DFT results

CaBa<sub>2</sub>S<sub>3</sub> (space group No. 164)
functional: r²SCAN
cell volume per atom: 29.6 Å^3/atom

CdHg4Se2Te3 (space group C2/m)
functional: PBEsol
cell volume per atom: 25.5 Å^3/atom